Simulation summary

At the M05 level, Ba2HgO2Cl2 (C2/m) shows a calculated band gap of 6.20 eV.

At the HSE12+SOC level, Cd$_2$PdPtH$_8$ (C2/m) shows a volume of 10.1 Å³ per atom.

According to PBEsol, BaYCuSe$_3$ (Cmcm) has a formation energy of -1.62 eV per atom.

According to HSE06, InAlBi2 (Pmmn) has a volume of 27.6 Å³ per atom.

According to SCAN+rVV10, Nb$_3$Mo$_2$Co (P4/mmm) has a density of states within about 0.4 eV of the Fermi level of 0.832 states/eV per atom.

According to PBEsol, rubidium hydrogen sulfide (R3m) has a volume of 25.5 Å³ per atom.

According to WC, Mg$_2$ScSn (P4/mmm) has a density of states within about 0.2 eV of the Fermi level of 0.383 states/eV per atom and a mean Fermi velocity of 6.297 10⁵ m/s.

According to HLE16, Be4CdZn3S8 (P3m1) has a calculated smallest direct gap of 3.288 eV.

According to r²SCANh+SOC, HfZrGe$_2$O$_8$ (Cm) (at 5 GPa) has a volume of 11.8 Å³ per atom.

At the PBEsol level, Li$_2$Lu$_2$STe$_3$ (C2) shows a volume of 31.4 Å³ per atom.

According to MS1, WAg (P4/nmm) has a volume of 16.5 Å³ per atom.

At the TASK level, Sn$_2$C (Fm-3m) shows a density of states within about 0.2 eV of the Fermi level of 0.244 states/eV per atom and a mean Fermi velocity of 8.528 10⁵ m/s.

At the MACE-MPA-0 (machine-learned potential) level, MgPd$_2$Cu (Fm-3m) shows a lowest optical phonon at the zone centre (negative if imaginary) of 125.7 cm⁻¹.

According to HISS, Ir6Zn3ZrAl2 (Immm) (+0.75% biaxial strain in the (100) plane) has a volume of 14.1 Å³ per atom.

At the r²SCAN+SOC level, VWP$_2$ (Pmc2$_1$) shows a formation energy of -0.64 eV per atom.

According to PET-OMAD-S (machine-learned potential), HfV$_3$P$_2$ (I4mm) (+1.5% biaxial strain in the (110) plane, other dimensions held) has an energy relative to the unstrained cell of 8.611 meV/atom and a mean in-plane stress, positive in tension of 6.568 GPa.

According to LDA, CdPbSnSe$_2$Te (Imm2) has a volume of 26.5 Å³ per atom.

At the r²SCAN0 level, CdZnSnSe$_4$ (I-4) shows a calculated smallest direct gap of 2.781 eV.

According to rVV10, Sn$_3$S$_2$Se$_4$ (P-3m1) has a volume of 25.9 Å³ per atom.

At the r2SCAN level, In$_2$Ga$_2$AsSb$_3$ (P3m1) shows a volume of 30.5 Å³ per atom.

According to PBEsol+D3(BJ), Li$_2$CdSnS$_4$ (I-42m) (-1.5% biaxial strain in the (001) plane) has an energy relative to the unstrained cell of 1.701 meV/atom and a mean in-plane stress, positive in tension of -0.833 GPa.

At the PET-OMAD-S (machine-learned potential) level, PdSn$_2$ (Fm-3m) shows a bulk modulus of 87 GPa.

According to r²SCAN+SOC, MgYSn2 (P4/mmm) has a volume of 24.6 Å³ per atom.

According to r2SCAN, SnO2 (Pnma) has a density of 7.182 g/cm³, a mean distance to the nearest neighbour of 2.094 Å, a lattice constant a of 7.804 Å, a lattice constant b of 3.329 Å, a lattice constant c of 5.365 Å and a mean distance from Sn to its 7 nearest neighbours of 2.142 Å. Measurements on SnO2 (phase not stated) find a density of 6.95 g/cm³ (tetragonal).

At the PBEsol level, Sc$_2$ZrPt$_3$ (Immm) shows an elastic Debye temperature of 257.4 K.

According to HSEsol, Ta$_3$As (Pm-3n) has a calculated band gap of 0.00 eV.

According to MN15, Hg$_4$Zn$_4$S$_7$Se (P3m1) has a calculated band gap of 2.08 eV.

At the optB88-vdW level, Li3Tl2Br5 (C2/m) (+1% biaxial strain in the (001) plane, other dimensions held) shows a calculated band gap of 3.11 eV.

According to HSE06, Cd$_2$I$_3$Cl$_3$ (C2) (+1% biaxial strain in the (001) plane) has a calculated smallest direct gap of 3.551 eV.

According to PBEsol, Ta$_2$CoAl$_3$ (R-3m) (+0.5% uniaxial strain along [11-20]) has a density of states within about 0.2 eV of the Fermi level of 0.786 states/eV per atom, an energy relative to the unstrained cell of 0.321 meV/atom and a uniaxial stress, positive in tension of 1.389 GPa.

According to HSEsol, Li$_2$AlGaI$_8$ (C2) has a calculated band gap of 3.74 eV.

According to r2SCAN, copper gallium disulfide (Cc) has a shear modulus (Hill average) of 38.48 GPa, a Young's modulus (Hill average) of 100.5 GPa, a Poisson's ratio (Hill average) of 0.305, a longitudinal speed of sound in a polycrystal of 5.582 km/s, a transverse speed of sound in a polycrystal of 2.955 km/s and an elastic Debye temperature of 371.1 K. Experiment gives CuGaS2 (I-42d) a Debye temperature of 356 K (single crystal).